With PBE+D3(BJ), we obtain for the $\mathrm{v_{Mo}}^{×}$ defect (site 1 of 4) in ordered MoS$_{0.25}$Se$_{1.75}$ (P3m1, no. 156) (36 atoms per supercell) a computed gap between filled and empty levels of 0.000 eV. With r²SCAN, we obtain for the $\mathrm{Se_{Sb}}$ defect (site 2 of 7) in GaIn$_{7}$AsSb$_{7}$ (P1, no. 1) (sublattice concentration 1/14) a computed gap between filled and empty levels of 0.000 eV. With GGA-PBE, we obtain for Se substituting for Te in MoSTe (P-3m1) (1 in 8) a computed gap between filled and empty levels of 0.059 eV. Calculations on the $\mathrm{Cd_{In}}$ defect in wurtzite indium mononitride (P6$_{3}$mc, no. 186) (sublattice concentration 1/18) with GGA-PBE yield a computed gap between filled and empty levels of 0.000 eV. Calculations on the $\mathrm{Mg_{i}}^{×}$ defect in cubic double perovskite barium magnesium tungstate (30 atoms per supercell) with GGA-PBE yield a computed gap between filled and empty levels of 0.000 eV. With GGA-PBEsol, we obtain for In substituting for Pt in Cs2PtI6 (Fm-3m) (1 in 4) a computed gap between filled and empty levels of 0.000 eV. With LDA, we obtain for the $\mathrm{v_{As}}^{×}$ defect (next to 4 Al) in Al$_{2}$GaAs$_{3}$ (P3m1, no. 156) (24 atoms per supercell) (remark: doubtful: the moment doesn't fit the electron count, so bands are partly filled on this k-mesh) a computed gap between filled and empty levels of 0.000 eV. Calculations on the $\mathrm{Ge_{In}}$ defect in 3R-silver indium oxide (sublattice concentration 1/7) with GGA-PBEsol yield a computed gap between filled and empty levels of 0.000 eV. Calculations on the $\mathrm{Sn_{As}}$ defect (site 4 of 4) in ordered In$_{0.25}$Al$_{0.75}$As (R3m, no. 160) (25% Sn-doped) with HSE yield a computed gap between filled and empty levels of 0.000 eV. With GGA-PBEsol, we obtain for WHfO$_{5}$ (Pmm2, no. 25) a computed gap between filled and empty levels of 0.197 eV and a computed widest gap near the Fermi level of 0.243 eV. With GGA-PBEsol, we obtain for the $\mathrm{v_{As}}^{×}$ defect in Mg$_{2}$CaAs$_{2}$ (P$\bar{3}$m1, no. 164) (30 atoms per supercell) a computed gap between filled and empty levels of 0.000 eV. With HSE, we obtain for the $\mathrm{As_{P}}^{×}$ defect in ordered AlP$_{0.5}$As$_{0.5}$ (P3m1, no. 156) (biaxially strained by +1.2% in the (0001) plane, cell of 36 atoms) a computed gap between filled and empty levels of 2.520 eV.